crystal  space group  system  method  result
CrAs (010)  Pnma, orthorhombic  thickness t = 3.6 Å  DFT (PBE)  mean distance to the nearest neighbour 2.449 Å; distance between the film's outermost nuclei 2.473 Å; shortest distance between two atoms 2.449 Å
corundum-type In₂S₃ (0001)  -  thickness t = 11.7 Å  DFT (PBEsol)  mean distance to the nearest neighbour 2.556 Å; distance between the film's outermost nuclei 9.023 Å; shortest distance between two atoms 2.488 Å
AuCd  -  (11-20) film, about 8 Å thick, with Tl for the outermost Cd  DFT (PBEsol)  mean distance to the nearest neighbour 2.819 Å; height between the outermost atoms 7.227 Å; distance from a replaced site to the nearest atom of the rest of the film 2.932 Å
CsCl-type CsBr (110)  Pm3̄m, cubic  thickness t = 9.0 Å  DFT (PBEsol)  mean distance to the nearest neighbour 3.637 Å; distance between the film's outermost nuclei 5.943 Å; shortest distance between two atoms 3.625 Å
YLaO₃ (112̄0)  P3m1, trigonal  thickness t = 7.6 Å  DFT (PBEsol)  mean distance to the nearest neighbour 2.208 Å; distance between the film's outermost nuclei 5.930 Å; shortest distance between two atoms 2.134 Å
MoTiC (112̄0)  P3m1, trigonal  thickness t = 4.5 Å  DFT (PBEsol)  mean distance to the nearest neighbour 2.025 Å; distance between the film's outermost nuclei 2.960 Å; shortest distance between two atoms 1.993 Å
alpha-Ga2O3  R-3c  (0001) surface, 11.2 Å film  DFT (PBEsol)  mean distance to the nearest neighbour 1.888 Å; distance between the film's outermost nuclei 9.144 Å; shortest distance between two atoms 1.780 Å
InAl₅N₆ (010)  C2/m, monoclinic  thickness t = 8.9 Å  DFT (PBEsol)  mean distance to the nearest neighbour 1.964 Å; distance between the film's outermost nuclei 7.484 Å; shortest distance between two atoms 1.933 Å
GaAuSTe (112̄0)  R3m, rhombohedral  thickness t = 8.5 Å  DFT (PBE)  mean distance to the nearest neighbour 2.390 Å; distance between the film's outermost nuclei 7.172 Å; shortest distance between two atoms 2.262 Å
TiZrHfSe₆  Cm, monoclinic  nanosheet, 1 monolayer  PBE+D3(BJ)  mean distance to the nearest neighbour 2.614 Å; height between the outermost atoms 3.242 Å; lattice constant a 3.665 Å; lattice constant b 19.04 Å
L12 Rh₃Hf (111)  -  thickness t = 9.1 Å  DFT (PBE)  mean distance to the nearest neighbour 2.703 Å; distance between the film's outermost nuclei 6.726 Å; shortest distance between two atoms 2.697 Å
rhombohedral AlBiO₃ (112̄0)  R3c, rhombohedral  thickness t = 8.1 Å  DFT (PBE)  mean distance to the nearest neighbour 1.925 Å; distance between the film's outermost nuclei 7.915 Å; shortest distance between two atoms 1.794 Å